Calculated properties

* wurtzite ZnO, copper-gallium pair (CuZn–GaZn), in its lowest form at each charge: HSE06 (remark: not checked against measurements) lowest principal elastic dipole moment at charge +1 and EF = Ev (positive sign: defect expands the lattice) -1.5 eV, intermediate principal value of the elastic dipole tensor (positive = expansive) for charge state +1, Fermi level at the VBM 1.0 eV, highest principal component of the elastic dipole tensor, P_max (charge state +1, Fermi level at the valence band maximum, positive for expansion of the host) 2.6 eV
* wurtzite AlN (P63mc), Au on Al's site, charge +2, spin 1, about C3v symmetry, nucleus: N with 3 Al at 1.89 to 1.92 Å and 1 Au at 2.09 Å, with the most spin, mean of 3 alike: HSE06 isotropic ¹⁴N hfcc 4.78 MHz, nitrogen-14 anisotropic hyperfine parameter (A∥ − a)/2 8.90 MHz, e²Qq/h (¹⁴N) 5.26 MHz, ηQ 0.08, net unpaired spin inside the atomic Voronoi polyhedron 0.424 electrons, PAW-sphere s spin population of the atom 0.009 electrons
* clean silicon (111)-2×2 with adatoms, band of the antisymmetric Si-H stretch of SiH3 bonded to Si (2 modes per cell) at the reacting site after the step SiH4(g) → SiH3* + H* (at an adatom and the nearest rest atom (bare Si and bare Si)), 1.5 nm² cell: PBEsol (remark: not checked against measurements; the product may have lower forms) IR intensity per cell with the field normal to the surface 0.1 km/mol
* amorphous indium gallium zinc oxide with an atomic ratio of In:Ga:Zn = 1:1:2, nearest metal to an H on metal at an O vacancy holding one H (charge +1): HSE06 ΔSCF on r2SCAN geometries (remark: not checked against measurements; a learned potential made the glass; without the cell's charged background, about 0.2 eV higher per unit of positive charge; some sites include a lasting rearrangement of the glass) Ga 2p BE shift vs. the defect-free film's Ga mean (average of 9 Ga sites) 0.33 eV, lower end of the range of Ga 2p binding-energy shifts ΔEb at 9 Ga sites (zero at the Ga mean of the film without defects) 0.02 eV, Ga 2p core-level binding energy shift relative to the Ga average in the defect-free film (maximum over 9 sites where the atom is Ga) 0.66 eV, Zn 2p BE shift vs. the defect-free film's Zn mean (average of 12 Zn sites) 0.33 eV, lower end of the range of Zn 2p binding-energy shifts ΔEb at 12 Zn sites (zero at the Zn mean of the film without defects) -0.30 eV, Zn 2p core-level binding energy shift relative to the Zn average in the defect-free film (maximum over 12 sites where the atom is Zn) 0.60 eV